{"formula": "Hf2Zr2CN3", "sg": "P3m1, No. 156", "xc": "r2SCAN", "volume [Å³/atom]": 12.1}
{"formula": "BaSnSSe", "sg": "Pmm2, No. 25", "xc": "HSE06", "volume [Å³/atom]": 31.9}
{"formula": "FeIr7", "sg": "Fm-3m, No. 225", "case": "pressurized to 15 GPa", "xc": "PBEsol", "remark": "not the ground state", "magnetic moment [μB/atom]": 0.18}
{"formula": "CaCdAl8O14", "sg": "C2, No. 5", "case": "uniaxial [010] strain of -0.75%", "xc": "HSE06", "theoretical band gap [eV]": 5.24}
{"formula": "Sr2Ca4TeS5", "sg": "C2, No. 5", "xc": "r2SCAN", "mean electronic relative permittivity": 4.730, "long-wavelength refractive index (mean over directions)": 2.175}
{"formula": "Fe6Co4NiPd", "sg": "C2/m, No. 12", "xc": "PET-OMat-S (machine-learned potential)", "elastic Debye temperature [K]": 360.7}
{"formula": "CoGa2", "sg": "P4/mmm, No. 123", "xc": "PBEsol", "resistivity from phonons at 300 K (in the basal plane) [μΩ cm]": 7.665, "resistivity from phonons at 300 K (along c) [μΩ cm]": 17.15, "electron-phonon coupling constant λ": 0.346, "electrons' mean free path at 300 K [nm]": 11.78}
{"formula": "Sc2C3N6", "sg": "C2/m, No. 12", "xc": "PBEsol", "transverse speed of sound in a polycrystal [km/s]": 4.407, "elastic Debye temperature [K]": 664.4}
{"formula": "AuCuIn2Te4", "sg": "I-42m, No. 121", "xc": "PET-OMat-S (machine-learned potential)", "lowest optical phonon at the zone centre (negative if imaginary) [cm⁻¹]": 21.23}
{"formula": "CaRh3SnGe", "sg": "P-6m2, No. 187", "xc": "HSE06", "bulk modulus [GPa]": 136}
{"formula": "Y2ScGaN4", "sg": "Pmmm, No. 47", "xc": "r2SCAN", "hole mass (harmonic mean over directions) [m_e]": 0.364}
{"formula": "FrCdICl2", "sg": "P4/mmm, No. 123", "xc": "LAK", "formation energy [eV/atom]": -1.64}